First-principles data

GGA-PBEsol predicts that ordered Sn0.75Ge0.25Te (space group Pm-3m) has a highest zone-centre vibration of the computed cell of 99.98 cm⁻¹.
r²SCAN+D3(BJ) gives Te4As3PCl4 (space group P3m1) a highest zone-centre vibration of the computed cell of 293.9 cm⁻¹ and an energy of mixing from TeAsCl and TePCl in the P3m1 structure of -2.008 meV/atom.
r²SCAN gives ordered Ga0.2Sc0.2Al0.6N (space group P1) a highest zone-centre vibration of the computed cell of 708.0 cm⁻¹ and an energy of mixing from GaAl4N5 and GaSc4N5 in the I-4 structure of 36.10 meV/atom.
r²SCAN+D3(BJ) predicts that LiZrNO (space group Pmmn) has a highest zone-centre vibration of the computed cell of 612.8 cm⁻¹.